DFT results

When the etch step HBr(g) → Br (on 1 Si) + H (on 1 N) (HBr splitting its H-Br bond, starting over Si and N) on adsorbate-free β-Si₃N₄(101̄0) (computational cell spanning 1.32 nm² in the surface plane) is calculated with r²SCAN+rVV10, the change in zero-point energy from the adsorbed reactant to the transition state is -0.05 eV, the zero-point energy correction to the TS energy with respect to the isolated reactants is 0.00 eV, the zero-point energy correction to the adsorption energy prior to reaction is 0.05 eV and the vibrational zero-point correction to the product energy with respect to the infinitely separated reactants is 0.17 eV.
We ran transition-state theory on rev-vdW-DF2//r²SCAN+rVV10 on the etch step (*CH2)SiF2(CH3) + HF(g) + H2O(g) → *CH3 + H2O(g) + SiF3(CH3)(g) (HF breaking the last Si-C back bond, with H2O as the proton's relay) on α-cristobalite SiO₂(101) with 4.9 Q3 silanols per nm² (simulation cell with a 1.63 nm² cross-section parallel to the surface) (remark: r2SCAN+rVV10 missed its lab check on barriers) and found that its lg(k/s⁻¹) at 25 °C, reactant already adsorbed is -20.1, its lg(k/s⁻¹) at 250 °C, reactant already adsorbed is -6.4 and its lg(k/s⁻¹) at 600 °C, reactant already adsorbed is 0.9.
We ran ωB97M-V/SMD//B3LYP-D4 on the aqueous cleavage of the Si-O bond of Si(OH)3-OSi(CH3)3 (a cluster model of a silylated oxide or low-k film) by acid hydrolysis with H3O⁺ (3 further explicit waters, etchant at 1 mol/L, associative path) (remark: this method missed its lab check; probably too high, as the hydronium must stay beside the bond) and found that its gas-phase electronic contribution to the activation free energy at 25 °C is -42.5 kJ mol⁻¹, its continuum solvation contribution to ΔG‡ at 25 °C is 61.8 kJ mol⁻¹, its zero-point vibrational energy (ZPVE) contribution to the Gibbs energy of activation at 25 °C is 8.8 kJ mol⁻¹, its thermal enthalpy part of the Gibbs energy barrier at 25 °C is -6.1 kJ mol⁻¹ and its entropic contribution (−TΔS‡) to the Gibbs free energy of activation at 25 °C is 67.3 kJ mol⁻¹.
We ran r²SCAN on HSE06 geometries on a scandium-on-silicon substitution complexed with a scandium-on-silicon substitution (Sc_Si–Sc_Si) in 4H-silicon carbide (4H polytype, charge -1, spin 1/2, on the quasi-cubic site of Si and the quasi-cubic site of Si, about C1 symmetry, nucleus: C with 4 Si at 1.89 to 1.92 Å, 3.02 Å from the atom with the most spin) (remark: in a test radical the isotropic part was over 25% off the all-electron value) and found that its A_iso(¹³C) is 10.6 MHz and its dipolar part of the ¹³C hyperfine interaction, (A∥ − A_iso)/2 is 3.91 MHz.
We ran rev-vdW-DF2 on the AlH(CH₃)₂/CoAl(110) adsorption system (Al/Co-terminated, 14.3 Al/nm² preadsorbed) (0.91 nm² of surface per periodic cell) (remark: it may split as it lands) and found that its work-function difference between the surface with and without the adsorbate is -0.22 eV and its highest unscaled harmonic adsorbate frequency ω_max is 3008 cm⁻¹.
When Re diffusion in bulk hcp Ru is calculated with RPBE (remark: the same calculation in r2SCAN missed its lab check), the Em of the substitutional Re–Ru vacancy pair is 2.28 eV.
When the reaction Si-O + HBr → Si-Br + H-O of one molecule with one Si-O bond in fluorosilicate glass (SiOF) with 7 atomic percent fluorine (model composition Si₃₆F₈O₆₈) (at one 1.62 Å bond picked for a low transition state, with the attacked Si bonded to 1 F and 3 O, and the leaving O to 2 Si at an angle of 133° to the bond, with the molecule beside it, before it reacts) is calculated with r²SCAN+rVV10 (remark: the glass is a bond-switching model), the distance of the departing oxygen atom from the attacked silicon atom is 1.62 Å, the internuclear distance r between the attacked silicon and the bromine of the attacking molecule is 3.93 Å, the internuclear distance r from the transferred H to the Br of the attacking molecule is 1.43 Å and the O(leaving)–H(transferred) distance is 4.28 Å.
When the reaction IrCp(CO)2* → IrCp(CO)* + CO* on Ir(111) is calculated with harmonic transition-state theory on r²SCAN+rVV10//rev-vdW-DF2 (remark: the same calculation in rev-vdW-DF2 missed its lab check on barriers; an adsorbate's ring lies on the surface, and has nearly left its metal), the base-10 logarithm of the forward reaction rate constant in s⁻¹ at 200 °C is 9.7, the base-10 logarithm of the forward reaction rate constant in s⁻¹ at 300 °C is 10.4 and the base-10 logarithm of the forward reaction rate constant in s⁻¹ at 400 °C is 10.9.
When an In atom (with a share of the trapped electrons; neighbours O at 2.11, 2.17, 2.40 and 2.42 Å; nearest metal Zn at 2.57 Å; 2.39 Å from the defect) at an O vacancy holding one H (charge -1; as H on metal; the missing O was bonded to 2 In and 2 Zn; nearest metals Zn at 1.7 Å, Zn at 1.9 Å, In at 2.4 Å, Zn at 2.5 Å and Ga at 3.2 Å) in amorphous InGaZnO_x (In/Ga/Zn molar ratio 3/1/1) is calculated with r²SCAN ΔSCF (remark: not checked against measurements; a learned potential made the glass; it may ionize in a larger cell; metals trap two of the electrons, and in HSE06 such forms are almost never as stable as charge +1; includes a lasting rearrangement of the glass; without the cell's charged background, about 0.2 eV higher per unit of positive charge), the indium 3d core-level binding energy minus its mean value in the film without defects is -0.53 eV.
We ran PBEsol on HSE06 geometries on a silicon-on-hafnium substitution complexed with interstitial oxygen (Si_Hf–Oᵢ) in ferroelectric orthorhombic hafnium oxide (charge -1, spin 1/2, about C1 symmetry, nucleus: Hf with 8 O at 2.08 to 2.36 Å, 2.13 Å from the atom with the most spin) (remark: this charge is never the stable one; the electron may be partly the host's own) and found that its integrated spin magnetization in the atom's Voronoi volume is -0.009 electrons.
When N on O's site next to a vacancy of Al in theta-Al2O3 (space group C2/m) (charge -2, spin 1, on the Al site with 4 O at a mean 1.77 Å and the O site with 3 Al at a mean 1.83 Å, about Cs symmetry, nucleus: O with 4 Al at 1.81 to 2.09 Å, 2.44 Å from the atom with the most spin) is calculated with r²SCAN on HSE06 geometries, the CQ(¹⁷O) is -1.44 MHz and the integrated spin magnetization in the atom's Voronoi volume is 0.077 electrons.
We ran r²SCAN + transition-state theory with a kT/h prefactor on an In dangling bond (back-bonded to two As and one O) near the HfO₂/In-terminated InAs(001) interface (0.3 Å into the InAs from interface 1, the upper cation-terminated (001) face of InAs against HfO2, total charge +1, reaction: In-H → bare In + H in a nearby bond) (remark: one path at one site in one model; the bonds that change differ from those named; not checked against measurements) and found that its log10 kr (s⁻¹, ZPE-corrected, T = 125 °C) is 8.6 and its log10 kr (s⁻¹, ZPE-corrected, T = 400 °C) is 10.6.
We ran harmonic transition-state theory on optB88-vdW//rev-vdW-DF2 on the surface reaction RhCl(PF₃)₂_ads → Rh(PF₃)₂_ads + Cl_ads on Rh(211) with 7.9 × 10¹⁴ cm⁻² of preadsorbed O (1.78 nm² of surface per periodic cell) (remark: the same calculation in rev-vdW-DF2 missed its lab check on clean surfaces' barriers; the barrier may be far too high, as the path may not begin at the reactant's lowest pose; the saddle has no imaginary mode on a rigid slab; the layer rearranges into a higher form than its reference, and a lower one may exist; may be too fast, as any rise to the separated fragments isn't counted) and found that its log10 γ (reaction probability per gas-phase collision with the surface, no blocking by the layer, 300 °C) is 0.0.
When a surface Ta atom (bonded to 5 N, and to N of the adsorbate; 0.6 Å below the adsorbate-free surface's top heavy atom; one of 2 alike) beside intact adsorbed SiH2(NHtBu)2 on adsorbate-free cubic-phase TaN(100) with structural distortion (surface coverage 0.65 nm⁻²) is calculated with PBEsol ΔSCF on r²SCAN+rVV10 geometries (remark: its lab check passed, but had no case like this; the thin slab distorts; the surface is metastable, as it has a lower form; the slab is probably too thin, so it may be 0.4 eV off; its calibration, in a metal, may not carry over), the EB(Ta 4f7/2) (EF = 0, calibrated to one experimental line) is 23.62 eV.
We ran PBE0-D3(BJ)/SMD//B3LYP-D4 on the aqueous oxidation of the Si-B bond of SiH2(OH)-BH3⁻ (a cluster model of boron-doped silicon) by H2O2 with NH3 (1 mol dm⁻³ preassociated etchant, 3 further water molecules treated explicitly, oxidation in one elementary step) (remark: this method missed its lab check) and found that its activation free energy at 25 °C (largest rise from the reactants or any earlier minimum) is 100.5 kJ mol⁻¹ and its log10(k_Eyring/s⁻¹) per bond at 25 °C with 1 mol/L pre-associated etchant is -4.8.
When gaseous Pt(CO)2(PMe3)⁺ (doublet, cation of: dicarbonyl(trimethylphosphine)platinum) is calculated with ωB97X-D3(BJ), the zero-point energy correction is 3.589 eV.